Calculated properties

Calculations on YFe2Ga2C (space group P4/mmm) (-3% (001) biaxial strain) with HSE06 yield a theoretical E_gap of 0.0 eV.
Calculations on Mg2CdZnO4 (space group R-3m) (at 15 GPa) with HSE06 yield a theoretical E_gap of 3.8 eV.